compound  symmetry  method  enthalpy of formation [eV atom⁻¹]
BaHf4N6  Cmmm  DFT (r2SCAN)  -1.72
Sr5Ce2O8  Cmcm  DFT (r2SCAN)  -3.17